[r²SCAN] Cu2InAlTe4 (space group I-4): mean atomic volume = 29 Å^3/atom